{"compound": "Sc3Rh4Cu", "space_group": "R-3m", "system": "pair: Cu Sc", "method": "PET-MAD, in a cluster expansion on structures that the potential relaxed and DFT didn't", "chemical ordering energy from a cluster expansion fitted to a machine-learning potential [meV atom⁻¹]": 17}